Computed values

According to HSE06, Hf on Al's site next to a vacancy of Al in alpha-Al2O3 (space group R-3c) (charge +2, spin 2, about C1 symmetry, nucleus: O with 4 Al at 1.89 to 2.04 Å, 5.11 Å from the atom with the most spin) (remark: the ground state is unsure) has a p-orbital spin population in the atom's PAW sphere of 0.201 electrons.